Simulation summary

PBE predicts that FeNbS₄ (Pm, monoclinic) (remark: doubtful: it includes the strain energy of another functional's geometry) has a formation energy of -0.68 eV per atom. MACE-MPA-0 (machine-learned potential) gives Ga4Sb3P (P-43m) a Vickers hardness (empirical model) of 4.232 GPa, a vL (polycrystal) of 4.203 km s⁻¹, a shear sound speed (polycrystalline) of 2.336 km s⁻¹ and an elastic-constant Debye temperature TD of 257.3 K. PET-MAD-S 1.6 (machine-learned potential) predicts that MgInP₂C₂ (Pmm2, orthorhombic) has a formation energy of 0.36 eV per atom. PBE+D3(BJ) predicts that TiSn₂S₆ (P3̄m1, trigonal) (ε_biax = -0.8% in the (0001) plane) has an a of 3.549 Å, a cell length c of 17.26 Å, a density of 4.212 g cm⁻³, a nearest-neighbor distance averaged over all atoms of 2.518 Å, a shortest Sn–X distance (X in the first shell) of 2.550 Å and a longest Sn–neighbour distance in the first coordination sphere of 2.551 Å. PBEsol predicts that WSnGe₂O₈ (P2/m, monoclinic) has a density of 7.456 g cm⁻³, a nearest-neighbor distance averaged over all atoms of 1.919 Å, an a of 4.670 Å, a unit cell dimension b of 2.970 Å, a cell length c of 9.248 Å and a β angle of the conventional unit cell of 90.48 deg. PBEsol predicts that CsSnClI2 (Pmmm) (+0.5% biaxial strain in the (001) plane) has an average volume per atom of 40.9 Å³/atom. AM05 gives MnCoNi2 (Pmm2) a density of states within about 0.4 eV of the Fermi energy of 1.290 states/eV per atom, a spin polarization ratio near the Fermi energy of 14.31 % and a largest single-site spin moment (m_max) of 2.752 Bohr magnetons. PBEsol predicts that InGaNAs (R3m, rhombohedral) has an average volume per atom of 18.9 Å³/atom. LDA predicts that Al₄PAs₃ (Amm2, orthorhombic) has an average volume per atom of 22.0 Å³/atom. PBE+D3(BJ) gives LuNbSe₄ (P6̄m2, hexagonal) (+1% equibiaxial strain in (0001), other strain components zero) a nearest-neighbor distance averaged over all atoms of 2.703 Å, a shortest Nb–X distance (X in the first shell) of 2.630 Å and a longest Nb–neighbour distance in the first coordination sphere of 2.630 Å. PBEsol predicts that ReGe2 (C2/m) has an average volume per atom of 15.8 Å³/atom. SevenNet-0 (machine-learned potential) gives Sc2In2AlN5 (Imm2) an average volume per atom of 11.6 Å³/atom. r2SCAN gives Na₃VO₄ (I4̄2m, tetragonal) an average volume per atom of 14.7 Å³/atom. PBE gives a sheet of WReS₄ (uniaxial strain εyy = +1%, y in-plane and ⊥ shortest lattice vector) a density of states within about 0.2 eV of the Fermi energy of 0.435 states/eV per atom. WC predicts that Ga₅AlP₄As₂ (P3m1, trigonal) (-0.8% [112̄0] uniaxial strain) (remark: doubtful: the result may have an error that comes from the set-up or the analysis) has an electron band mass of 0.22 m_0. PBE predicts that Cr₂₁Fe₂C₆ (Fm3̄m, cubic) has a formation energy of -0.06 eV per atom. LDA gives Co₂PdNi (Pmmm, orthorhombic) (remark: doubtful: it includes the strain energy of another functional's geometry) a formation energy of 0.12 eV per atom. r2SCAN gives TiHfCN (P4/mmm, tetragonal) (-0.8% [001] uniaxial strain) (remark: without LO-TO splitting) a top zone-centre optical mode of 616 cm-1. PET-MAD-S 1.6 (machine-learned potential) gives Pt₂AgZn (Pmmm, orthorhombic) a bulk modulus B0 of 157 GPa. rev-vdW-DF2 predicts that BSb (Fmm2) has a density of 4.788 g cm⁻³, a nearest-neighbor distance averaged over all atoms of 2.149 Å, an a of 3.750 Å, a cell length c of 6.445 Å and a mean Sb-site bond distance (CN = 3) of 2.157 Å. PET-OMat-S (machine-learned potential) predicts that BaWO₃ (Pm3̄m, cubic) has a G_Hill of 63.44 GPa, a VRH-averaged elastic modulus E of 166.2 GPa, a c11 of 239.4 GPa, a c12 of 98.70 GPa, a c44 of 59.21 GPa and a Voigt-Reuss-Hill Poisson ratio ν_VRH of 0.310. r2SCAN predicts that Cd₄SSe₂Te (Pm, monoclinic) (ε_biax = +2% in the (001) plane) has an electron band mass of 0.10 m_0. CHGNet 0.3.0 (machine-learned potential) predicts that CdZnSSe (Pmm2) has an average volume per atom of 24.7 Å³/atom. PBE gives Cd₃Zn₃C₂Te₂ (Cmm2, orthorhombic) (ε_biax = +1.2% in the (001) plane) an E(ε) − E(0) of 2.028 meV/atom and an average of the two in-plane principal stresses (tension taken as positive) of 1.264 GPa. PBE predicts that GaSb has a bulk modulus B0 of 46 GPa. When it is measured, the bulk modulus is 56.5 GPa. HSE06 gives RbTaO3 (Pm-3m) a calculated minimum vertical band gap of 3.791 eV. LDA gives CsYHgSe3 (Cmcm) (+2% biaxial strain in the (001) plane) an electron band mass of 0.20 m_0. PW91 predicts that HfMoO5 (Pm) (+1.5% biaxial strain in the (001) plane, other dimensions held) has a reciprocal of the direction-averaged inverse hole effective mass of 2.060 m_0. PBEsol gives a sheet of WMoSTe₃ (remark: doubtful) a VBM depth below vacuum of 4.74 eV. PBE predicts that MgZn5O6 (P3m1) has a formation energy of -1.64 eV per atom. PBEsol0 predicts that Sc₃GaO₆ (R3, rhombohedral) (ε_biax = -3% in the (112̄0) plane) has a calculated VBM–CBM gap of 6.79 eV. r2SCAN predicts that Bi₂O₂Te (I4/mmm, tetragonal) has an average volume per atom of 20.4 Å³/atom.